According to r2SCAN + transition-state theory with a kT/h prefactor, V_O near the SiO2/Si0.5Ge0.5(001) interface, Si0.5Ge0.5 strained to Si (2.0 Å into the amorphous SiO2 from interface 1, total charge +1, reaction: among the atoms of Si-H-Si, a step that breaks Si-H and forms Si-Si and O-H) (remark: one path at one site in one model; a more direct path may be much lower; the products have a lower arrangement; not checked against measurements) has a common logarithm of the zero-point-corrected back-reaction rate in s⁻¹ at 125 °C of -5.4 and a common logarithm of the zero-point-corrected back-reaction rate in s⁻¹ at 400 °C of 2.3.
According to HISS + transition-state theory with a kT/h prefactor, •Si≡(Ge,O,Si) dangling bond near the interface of the HfO2/SiO2/Si0.75Ge0.25(001) stack with the Si0.75Ge0.25 strained to Si (0.6 Å into the Si0.75Ge0.25 from interface 1, the upper (001) face of Si0.75Ge0.25 against SiO2, total charge -1, reaction: Si-H → bare Si + H in a nearby bond) (remark: one path at one site in one model; the bonds that change differ from those named; the same calculation in HSE06 missed its lab check) has a common logarithm of the zero-point-corrected back-reaction rate in s⁻¹ at 125 °C of 6.6 and a common logarithm of the zero-point-corrected back-reaction rate in s⁻¹ at 400 °C of 9.4.
According to HSE06+D3(BJ) + transition-state theory with a kT/h prefactor, an O vacancy near the interface of amorphous SiO2 on monolayer MoS2 (3.2 Å into the amorphous SiO2 from interface 1, total charge 0, reaction: Si-Si + H2O → Si-OH + H-Si) (remark: one path at one site in one model; an end point may not be fully relaxed; may include a change elsewhere in the stack; not checked against measurements) has a common logarithm of the zero-point-corrected back-reaction rate in s⁻¹ at 125 °C of -18.1 and a common logarithm of the zero-point-corrected back-reaction rate in s⁻¹ at 400 °C of -5.2.
According to r2SCAN + transition-state theory with a kT/h prefactor, a Si dangling bond (backed by three Si, a centre of the Pb family) near the interface of SiO2/Si0.75Ge0.25(110) strained to Si (0.7 Å into the Si0.75Ge0.25 from interface 2, total charge 0, reaction: Si• + H2O → Si-OH + H) (remark: one path at one site in one model; the bonds that change differ from those named; the released atom ends up bonded, not free; the products have a lower arrangement; not checked against measurements) has a common logarithm of the zero-point-corrected back-reaction rate in s⁻¹ at 125 °C of 5.9 and a common logarithm of the zero-point-corrected back-reaction rate in s⁻¹ at 400 °C of 9.0.
At the r2SCAN + transition-state theory with a kT/h prefactor level, a Si dangling bond back-bonded to three C atoms near the SiO2/4H-SiC(1-100) interface (0.2 Å into the 4H-SiC from interface 1, total charge 0, reaction: Si• + H2O → Si-OH + H) (remark: one path at one site in one model; the products have a lower arrangement; not checked against measurements) shows a common logarithm of the zero-point-corrected back-reaction rate in s⁻¹ at 125 °C of 5.1 and a common logarithm of the zero-point-corrected back-reaction rate in s⁻¹ at 400 °C of 8.5.
According to RPBE + transition-state theory with a kT/h prefactor, an N dangling bond bonded to two Si, close to the interface of Si3N4 on (001) Si (3.0 Å into the amorphous Si3N4 from interface 1, total charge 0, reaction: N-H + H′2 → N-H′ + HH′) (remark: one path at one site in one model; the products have a lower arrangement; not checked against measurements) has a common logarithm of the zero-point-corrected back-reaction rate in s⁻¹ at 125 °C of -6.2 and a common logarithm of the zero-point-corrected back-reaction rate in s⁻¹ at 400 °C of 1.8.
At the r2SCAN + transition-state theory with a kT/h prefactor level, an O vacancy near the interface of orthorhombic Hf0.5Zr0.5O2(100) on amorphous Al2O3 (0.8 Å into the orthorhombic Hf0.5Zr0.5O2 from interface 1, total charge +1, reaction: H in the O vacancy → the vacancy + H on a nearby anion) (remark: one path at one site in one model; a higher saddle may be missing; the products have a lower arrangement; not checked against measurements) shows a common logarithm of the zero-point-corrected back-reaction rate in s⁻¹ at 125 °C of 5.8 and a common logarithm of the zero-point-corrected back-reaction rate in s⁻¹ at 400 °C of 8.9.
According to HISS + transition-state theory with a kT/h prefactor, near-interface trivalent silicon (two Si back bonds, one O back bond), HfSiO4 on Si(001) (0.7 Å into the Si from interface 1, the upper (001) face of Si against HfSiO4, total charge 0, reaction: among the atoms of Si• + HCl, a step that breaks O-Hf and O-H and forms Si-H and Si-Cl) (remark: one path at one site in one model; a more direct path may be much lower; not checked against measurements) has a common logarithm of the zero-point-corrected back-reaction rate in s⁻¹ at 125 °C of -3.9 and a common logarithm of the zero-point-corrected back-reaction rate in s⁻¹ at 400 °C of 3.2.
According to r2SCAN + transition-state theory with a kT/h prefactor, a Ge3≡Ge• dangling bond near the HfO2/Ge(001) interface (0.7 Å into the Ge from interface 2, the lower (001) face of Ge against HfO2, total charge 0, reaction: Ge-H + HF → Ge-F + H2) (remark: one path at one site in one model; an end point may not be fully relaxed; more than one step, with one saddle converged; HSE06 and r2SCAN have different tops; not checked against measurements) has a common logarithm of the zero-point-corrected back-reaction rate in s⁻¹ at 125 °C of -1.5 and a common logarithm of the zero-point-corrected back-reaction rate in s⁻¹ at 400 °C of 4.6.